Calculated properties

| Crystal | Functional | Remark | Result |
|---|---|---|---|
| Fm-3m CrN(100) on P3121 Te(10-10) | r2SCAN+rVV10 with HSE06 band edges | - | valence band offset E_v(CrN) − E_v(Te) -0.57 eV; conduction band offset E_c(CrN) − E_c(Te) 0.64 eV |
| osmium diantimonide (101) covered by beryllium sulfide (100) | r2SCAN+rVV10 with HSE06 band edges | - | valence band offset E_v(BeS) − E_v(OsSb2) -0.77 eV; conduction band offset E_c(BeS) − E_c(OsSb2) 2.42 eV |
| potassium fluoride (100) covered by titanium dioxide (112) (I41/amd) | r2SCAN+rVV10 with HSE06 band edges | - | valence band offset E_v(TiO2) − E_v(KF) 0.06 eV; conduction band offset E_c(TiO2) − E_c(KF) -4.75 eV |
| calcium oxide (100) covered by AlGa3N4(010) [wurtzite (11-20)] | r2SCAN+rVV10 with HSE06 band edges | - | valence band offset E_v(AlGa3N4) − E_v(CaO) 0.68 eV; conduction band offset E_c(AlGa3N4) − E_c(CaO) -0.89 eV |
| cubic carbon(100) covered by zinc silicon nitride (010) | r2SCAN+rVV10 with HSE06 band edges | - | valence band offset E_v(ZnSiN2) − E_v(C) -2.25 eV; conduction band offset E_c(ZnSiN2) − E_c(C) -2.68 eV |
| Pmc21 ScAlN2(010) [wurtzite (10-10)] on I4/mmm Ba2ZrS4(001) | r2SCAN+rVV10 with HSE06 band edges | - | valence band offset E_v(ScAlN2) − E_v(Ba2ZrS4) 0.81 eV; conduction band offset E_c(ScAlN2) − E_c(Ba2ZrS4) 3.65 eV |
| KPrS2(10-14) covered by magnesium silicon arsenide (101) | r2SCAN+rVV10 with HSE06 band edges | 4f levels left out | valence band offset E_v(MgSiAs2) − E_v(KPrS2) 1.44 eV; conduction band offset E_c(MgSiAs2) − E_c(KPrS2) 0.12 eV |
| I-42d ZnSnP2(110) on F-43m GaP(110) | HSE06 | not checked against measurements | valence band offset E_v(ZnSnP2) − E_v(GaP) 0.17 eV; conduction band offset E_c(ZnSnP2) − E_c(GaP) -0.32 eV |
| P63/mmc WS2(0001) on P42/mnm MgF2(101) | r2SCAN+rVV10 with HSE06 band edges | - | valence band offset E_v(WS2) − E_v(MgF2) 5.18 eV; conduction band offset E_c(WS2) − E_c(MgF2) -2.95 eV |
| Cc Cu2SiS3(010) on I4/mcm Ba3SiO5(112) | r2SCAN+rVV10 with HSE06 band edges | - | valence band offset E_v(Cu2SiS3) − E_v(Ba3SiO5) -0.63 eV; conduction band offset E_c(Cu2SiS3) − E_c(Ba3SiO5) -3.06 eV |
| HgCdTe2(100) [zincblende (110)] covered by Ca3PN(110) | r2SCAN+rVV10 with HSE06 band edges | - | valence band offset E_v(Ca3PN) − E_v(HgCdTe2) 0.86 eV; conduction band offset E_c(Ca3PN) − E_c(HgCdTe2) 2.05 eV |
| trigonal lanthanum oxide (01-11) covered by LaOS(110) | r2SCAN+rVV10 with HSE06 band edges | - | valence band offset E_v(LaOS) − E_v(La2O3) 2.03 eV; conduction band offset E_c(LaOS) − E_c(La2O3) -0.73 eV |